Simulation summary

As3Se2 (C2/m)
functional: rev-vdW-DF2
net magnetization: 0.00 μB per atom

MgO2 (Pa-3)
functional: r²SCAN
net magnetization: 0.00 μB per atom

Al3 Cu1 Er3 Si2 (P-62m, #189), (20-21) slab
functional: r²SCAN
specific surface energy: 1.41 J m⁻²

Sc3ZrN3 (I-43m), interstitial He
functional: r²SCAN
total magnetic moment of the cell with one extra He atom relative to the pristine cell: 0.00 Bohr magnetons

As3 P1 Sn2 Zn2 (C2, #5), (11-1) slab
functional: band alignment in G0W0 (on r2SCAN's bands)
E<sub>vac</sub> − E<sub>VBM</sub> at the G0W0 level: 5.65 eV
electron affinity χ of the lowest-energy surface from G_0W_0: 4.69 eV

Rb2 Te6 Zr3 (C2/m, #12)
functional: r²SCAN
mass density: 5.16 g/cm³
E<sub>compound</sub> − E<sub>competing</sub> phases: 1 meV/atom
cohesive energy (E<sub>coh</sub>): 4.10 eV atom⁻¹
DOS at the Fermi level: 0.47 per eV per atom

As4 Pr5 Te1 (Immm, #71)
functional: r²SCAN
bulk modulus: 71 GPa

Ca3Mg7Ag4 (C2/m), (112) surface
functional: RPBE
E<sub>ad</sub> of H using RPBE: -0.30 eV
RPBE E<sub>ad</sub>(CO): -0.36 eV
ΔE_H* − ΔE_CO* from RPBE: 0.06 eV

ordered Ta<sub>0.5</sub>Nb<sub>0.5</sub> (Cmmm, #65)
functional: r²SCAN
ΔH<sub>f</sub>: 0.00 eV atom⁻¹

Cd1 Mg1 Pt1 (P6<sub>3</sub>/mmc, #194), (10-13) slab
functional: r²SCAN
specific surface energy: 1.09 J m⁻²

WMoO6 (Amm2)
functional: r²SCAN
mass density: 5.53 g/cm³
E<sub>compound</sub> − E<sub>competing</sub> phases: 7 meV/atom
cohesive energy (E<sub>coh</sub>): 6.01 eV atom⁻¹

Al2 Pd5 Si1 (Pbam, #55), (041) slab
functional: LDA
work function φ: 5.15 eV

La1 O1 Si1 (P4/nmm, #129)
functional: r²SCAN
ΔH<sub>f</sub>: -2.02 eV atom⁻¹

Cu1 In3 P2 Te2 (Cmm2, #35)
functional: r²SCAN
volume: 27.9 Å3/atom

AgCuHgSiSe4 (I-4), interstitial Se
functional: r2SCAN, against HSE06's band edges
donor level below the CBM: 0.65 eV
ionization energy of the deepest defect level, measured from the nearer band edge: 0.20 eV

La3Ga5SnO14 (P321)
functional: HSE
net magnetization: 0.00 μB per atom

Ge1 La1 Se3 (P2<sub>1</sub>/c, #14)
functional: r2SCAN+rVV10
minimum anti-site pair energy: 2.93 eV

Ba3 Nb4 O13 (C2/c, #15)
functional: r²SCAN
elongation of the equilibrium morphology: 1.17
flatness of the Wulff polyhedron: 1.14
weighted surface energy of the Wulff shape: 0.36 J m⁻²
nanoparticle formation energy (size 5 nm): -2.945 eV atom⁻¹

Al1 Th2 (I4/mcm, #140), (211) slab
functional: r²SCAN
specific surface energy: 1.24 J m⁻²

Al3 Ge3 Y1 (R-3, #148)
functional: r2SCAN+rVV10
mass density: 4.24 g/cm³
E<sub>compound</sub> − E<sub>competing</sub> phases: 4 meV/atom
cohesive energy (E<sub>coh</sub>): 4.31 eV atom⁻¹
DOS at the Fermi level: 0.12 per eV per atom

Hf5 Sn3 (P6<sub>3</sub>/mcm, #193), (10-12) slab
functional: r²SCAN
specific surface energy: 1.60 J m⁻²

Ir2 O6 Th1 (P-31m, #162)
functional: r²SCAN
remark: the magnetic order is undecided
largest atom-resolved magnetic moment: 0.48 Bohr magnetons
magnetisation μ<sub>0M</sub>: 0.20 T
abs((N_↑ − N_↓)/(N_↑ + N_↓)) at E<sub>F</sub>: 100 %
FM stabilisation energy against the most favourable competing order: 6 meV per magnetic atom

Hg2 O4 U1 (P2<sub>1</sub>/c, #14), no spin
functional: r2SCAN+rVV10
volume: 17.2 Å3/atom

InAsS4 (I-4)
functional: an optimally tuned hybrid with spin-orbit coupling
calculated energy band gap: 3.41 eV